First-principles data

amorphous indium gallium oxide with an atomic In:Ga ratio of 2:1, In atom (bonded to 5 O; to 7 O without the defect; 2.70 Å from the defect) at an O vacancy (charge +2; the missing O was bonded to 1 In and 2 Ga; nearest metals Ga at 2.6 Å, In at 2.7 Å, In at 2.9 Å, Ga at 2.9 Å and Ga at 3.5 Å) by DFT (r2SCAN) (remark: not checked against measurements; a learned potential made the glass; includes a lasting rearrangement of the glass; without the cell's charged background, about 0.2 eV higher per unit of positive charge; with the core hole its sign may differ) => initial-state In 1s core-level binding energy shift relative to the In average in the defect-free film -0.15 eV, defect-induced initial-state shift in the In 1s binding energy of the same atom -0.19 eV